Within r2SCAN on r2SCAN+rVV10 geometries, an unsupported (001) nanosheet comprising 6 cationic layers of t-Hf0.5Zr0.5O2 (P42/nmc) (indexed on a 3.6 × 3.6 × 5.2 Å cell, Hf and Zr in alternate planes, with 1 × (3 O replaced by 2 N) on each face per 26 Å² cell) (remark: not checked against measurements; the film left that phase as it relaxed, and what it became depends on the search) is found to have a slab excess energy over the bulk crystal and isolated NH3 and H2O at 0 K, divided by the combined area of both faces of 4.708 J/m2, a ΔE vs. bulk m-phase (P21/c) and free NH3 and H2O at 0 K of 1369.0 meV per cation, a total energy change from the clean film per replacement of 3 O by 2 N, with NH3 uptake and H2O release (exothermic if negative) of 5.249 eV and an unsigned vacuum potential jump ΔV_vac between opposite faces of 0.00 eV.